First-principles data

r²SCAN predicts that a substitutional lead impurity at the arsenic site (Pb_As) (3-fold site) in MoNiAs (P-62m, #189) (1-in-9 replacement) has a D(E) averaged from about 0.4 eV below to about 0.4 eV above EF of 0.695 states/eV per atom.
HSE predicts that a substitutional palladium impurity at the antimony site (Pd_Sb) in enargite-type Cu3SbS4 (1-in-4 replacement) has a D(E) averaged from about 0.4 eV below to about 0.4 eV above EF of 0.180 states/eV per atom.
r²SCAN gives MgPt2In (I4/mmm) a D(E) averaged from about 0.4 eV below to about 0.4 eV above EF of 0.278 states/eV per atom.
DFT-LDA gives ordered Hf0.5Ti0.5TaSe4 (Cm, #8) a D(E) averaged from about 0.4 eV below to about 0.4 eV above EF of 0.432 states/eV per atom.
GGA-PBEsol predicts that a substitutional aluminum impurity at the iron site (Al_Fe) (next to 8 Fe) in D03 Fe3Ga (Fm-3m, #225) (1-in-24 replacement) has a D(E) averaged from about 0.4 eV below to about 0.4 eV above EF of 1.050 states/eV per atom, a near-EF spin polarization of -27.83 %, a net spin magnetic moment per cell of 42.85 μ_B and a maximum local spin moment of 2.434 μ_B.
DFT-LDA predicts that IrGe (Pnma, #62) has a D(E) averaged from about 0.4 eV below to about 0.4 eV above EF of 0.517 states/eV per atom.
r²SCAN gives a substitutional silicon impurity at the aluminum site (Si_Al) (7-fold site) in LaAl3Ge2 (P6_3/mmc, #194) (1-in-18 replacement) a D(E) averaged from about 0.4 eV below to about 0.4 eV above EF of 0.409 states/eV per atom.
HSE gives a substitutional tellurium impurity at the selenium site (Te_Se) (site 2 of 2) in La4IrSe2S (P2/m, #10) (1-in-8 replacement) a D(E) averaged from about 0.4 eV below to about 0.4 eV above EF of 0.483 states/eV per atom.
HISS gives a substitutional copper impurity at the magnesium site (Cu_Mg) in MgFe2 (Fd-3m, #227) (1-in-8 replacement) a D(E) averaged from about 0.4 eV below to about 0.4 eV above EF of 0.376 states/eV per atom, a near-EF spin polarization of -36.59 %, a net spin magnetic moment per cell of 41.32 μ_B and a maximum local spin moment of 2.903 μ_B.
GGA-PBEsol gives a neutral C-on-Al antisite in Zr4AlC3 (P63/mmc) (48-atom cell) a D(E) averaged from about 0.4 eV below to about 0.4 eV above EF of 0.278 states/eV per atom.
HSE predicts that a substitutional zirconium impurity at the hafnium site (Zr_Hf) (site 2 of 2) in ordered Hf0.75Ti0.25N (Cmmm, #65) (x_Zr = 8.33%) has a D(E) averaged from about 0.4 eV below to about 0.4 eV above EF of 0.287 states/eV per atom.
r²SCAN predicts that Mn2Ir2Ni5 (C2/m) has a D(E) averaged from about 0.4 eV below to about 0.4 eV above EF of 1.064 states/eV per atom, a near-EF spin polarization of -8.58 % and a maximum local spin moment of 3.598 μ_B.
r2SCAN+SOC predicts that La14InSn (P4/mmm) has a D(E) averaged from about 0.4 eV below to about 0.4 eV above EF of 1.285 states/eV per atom.
r²SCAN predicts that a substitutional zirconium impurity at the hafnium site (Zr_Hf) in Hf2WCr3 (R-3m, #166) (x_Zr = 25%) has a D(E) averaged from about 0.4 eV below to about 0.4 eV above EF of 0.616 states/eV per atom.
HSE predicts that Ta3Mo8 (C2/m, #12) has a D(E) averaged from about 0.4 eV below to about 0.4 eV above EF of 0.390 states/eV per atom.
BEEF-vdW gives Ca2PdNi3As4 (P-4m2, #115) a D(E) averaged from about 0.4 eV below to about 0.4 eV above EF of 0.551 states/eV per atom.